Computed values

formula; symmetry; system; theory; remark; result
single iron adatom on suspended monolayer InSe without defects; -; -; rev-vdW-DF2 on r2SCAN+rVV10 geometries; "not checked against measurements; may not be converged; assumes that the spin changes freely"; barrier to pass through the sheet from its deepest site 1.11 eV
Mg-substituted polar orthorhombic HfO2 with Mg on 3.12% of cation sites and 1.56% of the O sites vacant to compensate it; -; (111)-oriented film, ε = -3% (biaxial), one Hf31MgO63 special quasirandom structure, monodomain, x1 along the long cell axis, x3 along P referenced to fluorite; LDA; not checked against measurements; "elastic constant C44 92 GPa; elastic constant C55 102 GPa; elastic constant C66 140 GPa"
BAs; F-43m; shear displacement of 1/2[1-10] across the (111) slip plane, slip between the widely spaced atomic planes (shuffle); PBEsol on r2SCAN geometries; not checked against measurements; unstable stacking fault energy (relaxed only along the normal) 2940 mJ/m²
clean TiN(100) surface; -; ordered monolayer of the thiol C10H5F17S (R-SH → RS* + ½ H2, R = 1H,1H,2H,2H-perfluorodecyl), 3.2 molecules per square nanometre, with 2 in the computational cell; BEEF-vdW on rev-vdW-DF2 geometries; not checked against measurements; "reaction energy per molecule (from the uncoated surface and the gas, negative if favourable) -1.83 eV; work function of the uncoated surface 3.14 eV"
layered hexagonal (held flat) Al0.83Sc0.17N with compensating vacancies on 4.17% of the cation sites and compensating vacancies on 4.17% of the N sites; -; unstressed, disorder represented by a single Al38Sc8N46 quasirandom cell; HSE06 on r2SCAN+rVV10 geometries; this method missed its lab check; calculated band gap (counting any defect levels) 2.16 eV
monoclinic HfO2; P2_1/c; vanadium-for-Hf substitution, charge +1, atom: O with 1 V at 1.76 Å and 2 Hf at 2.23 to 2.27 Å, 1.8 Å from the defect; PBEsol ΔSCF on r2SCAN geometries; such values missed their lab check; "core-level O 1s binding-energy shift (relative to the same site in the perfect crystal) 0.82 eV; core-level O 1s binding-energy shift (relative to the mean over O's sites in the perfect crystal) 0.58 eV"
amorphous In-Ga-Zn-O (In:Ga:Zn = 1:3:2); -; "Zn atom (neighbours O at 1.96, 1.96, 1.98 and 2.10 Å; H at 1.79 Å; nearest metal Zn at 2.96 Å; 1.79 Å from the defect) at interstitial H (charge 0; as H on metal; nearest metals Zn at 1.8 Å, Ga at 1.9 Å, Ga at 2.8 Å, Ga at 2.8 Å and Zn at 3.1 Å)"; HSE06 on r2SCAN geometries; "a learned potential made the glass; the isotropic part lacks core polarization; this form is never the stable one in HSE06"; "isotropic ⁶⁷Zn hyperfine coupling -54.5 MHz; principal ⁶⁷Zn hyperfine value (smallest in size) -44.9 MHz; principal ⁶⁷Zn hyperfine value (middle in size) -50.9 MHz; principal ⁶⁷Zn hyperfine value (largest in size) -67.7 MHz"
clean (-111) face of ZrO2 in the monoclinic phase; -; "surface Zr atom (bonded to 6 O, and to F of the adsorbate; 1.3 Å below the adsorbate-free surface's top heavy atom; one of 2 alike) beside reacted SiF4 (split into F3Si (on O and Zr) and F (on Zr)), at a coverage of 0.75/nm²"; HSE06 ΔSCF on r2SCAN+rVV10 geometries; "its lab check passed, but had no case like this; other products may be lower; less sure for a transition metal in a compound"; core-level Zr 3d5/2 binding-energy shift (relative to the substrate's own line) 0.14 eV
clean Cu(111); -; "reaction [C6H4N3]* + Ru(tmm)(CO)3 → [C6H4N3]Ru(tmm)(CO)2* + CO (Ru(tmm)(CO)3 = tricarbonyl(trimethylenemethane)ruthenium) at a full inhibitor layer of benzotriazole (bound by benzotriazole → C6H4N3* + ½ H2; 4.7 per nm²), less one molecule per cell,, cell footprint 1.48 nm², gas pressure set to 10 Pa"; transition-state theory on optB88-vdW//r2SCAN+rVV10; "not checked against measurements; with estimated vibrations"; "Arrhenius activation energy of the reaction from the adsorbed state (250 °C) 2.28 eV; log10 of the rate constant of the reaction from the adsorbed state in s⁻¹ (250 °C) -9.0; log10 of the reverse rate constant in s⁻¹ (250 °C) 3.1; Arrhenius activation energy of desorption of the gaseous product (250 °C) 0.71 eV; log10 of the rate constant of desorption of the gaseous product in s⁻¹ (250 °C) 7.2; log10 of the reaction probability per collision (250 °C) -20.5"
gaseous Ru(NH2)2⁻; -; quartet, anion of: diamidoruthenium; ωB97X-D3(BJ); a structure keeps a stray imaginary mode; "Ru-N distance (center to ligand) 2.009 Å; N-Ru-N angle 180 degrees"
H-terminated Si(001)-(2×1) except at the reaction site; -; "reaction SnH4(g) → SnH3* + H* (dissociative adsorption; SnH3 goes to the Ge atom and H to the Si atom) at the two atoms of one dimer (bare Si and bare Ge), cell cross-section 2.36 nm² parallel to the surface"; transition-state theory on rev-vdW-DF2//r2SCAN+rVV10; r2SCAN+rVV10 missed its lab check on barriers; log10 of the rate constant of crossing the barrier in s⁻¹ (from the adsorbed state, 1000 °C) 11.9
reaction in water with HCl and Hf(OH)3(NHHf(OH)3) as reactants and Hf(OH)3(NH2) and HfCl(OH)3 as products; -; purely implicit solvation in pure water, undissociated molecules at 1 M; ωB97M-V/SMD//B3LYP-D4; checked against only a few measurements; "Gibbs energy of reaction at 25 °C -96.0 kJ/mol; electronic energy of reaction -102.0 kJ/mol"
In atom adsorbed on the surface of a freestanding 1T-PtSe2 monolayer; -; -; r2SCAN+rVV10; not checked against measurements; formation energy when neutral (from solid In) 0.87 eV
4H-SiC; -; Cl_C–V_Si, 4H polytype, charge +2, spin 3/2, on the hexagonal site of Si and the quasi-cubic site of C, about Cs symmetry, nucleus: Si with 4 C at 1.85 to 1.89 Å, 1.85 Å from the atom with the most spin, mean of 2 alike; HSE06; "a state with opposed spins is lower; the ground state is unsure; the isotropic part lacks core polarization"; "isotropic ²⁹Si hyperfine coupling a 11.0 MHz; axial ²⁹Si hyperfine coupling b (A∥ = a + 2b) 0.12 MHz"
an O vacancy with added 2 H near the interface of monoclinic HfO2(001) on amorphous SiO2; -; 1.5 Å into the monoclinic HfO2 from interface 1; HISS; "one site in one model; the same calculation in HSE06 missed its lab check"; "transition level above valence band of monoclinic HfO2 (+2/0) 4.39 eV; transition level above valence band of monoclinic HfO2 (0/-1) 5.85 eV; transition level above valence band of monoclinic HfO2 (-1/-2) 6.32 eV"
fragmentation of an isolated W(CO)4(NH3) molecule into W(CO)4⁻ and NH3 upon electron attachment; -; -; ωB97M-V//ωB97X-D3(BJ); not checked against measurements; thermochemical threshold energy at 0 K -0.34 eV